Q: What does r2SCAN with spin–orbit coupling give for negative charge carriers (e⁻) in Cd2Ru(CN)6 in P-31m, no. 162?
A: The thermopower S with 1e+18 carriers/cm³ at 900 K is -658 μV/K, the thermopower S with 1e+19 carriers/cm³ at 900 K is -461 μV/K, the thermopower S with 1e+20 carriers/cm³ at 900 K is -274 μV/K and the thermopower S with 1e+21 carriers/cm³ at 900 K is -138 μV/K.

Q: What does r2SCAN with spin–orbit coupling give for holes in HfZr3O8 in I-42m, no. 121?
A: The thermopower S with 1e+18 carriers/cm³ at 900 K is 900 μV/K, the thermopower S with 1e+19 carriers/cm³ at 900 K is 702 μV/K, the thermopower S with 1e+20 carriers/cm³ at 900 K is 504 μV/K and the thermopower S with 1e+21 carriers/cm³ at 900 K is 307 μV/K.

Q: What does r2SCAN with spin–orbit coupling give for negative charge carriers (e⁻) in MoO3 in Pc, no. 7?
A: The thermopower S with 1e+18 carriers/cm³ at 900 K is -810 μV/K, the thermopower S with 1e+19 carriers/cm³ at 900 K is -612 μV/K, the thermopower S with 1e+20 carriers/cm³ at 900 K is -414 μV/K and the thermopower S with 1e+21 carriers/cm³ at 900 K is -219 μV/K.

Q: What does r2SCAN with spin–orbit coupling give for holes in Na3BS3 in C2/c, no. 15?
A: The thermopower S with 1e+18 carriers/cm³ at 900 K is 813 μV/K, the thermopower S with 1e+19 carriers/cm³ at 900 K is 615 μV/K, the thermopower S with 1e+20 carriers/cm³ at 900 K is 416 μV/K and the thermopower S with 1e+21 carriers/cm³ at 900 K is 216 μV/K.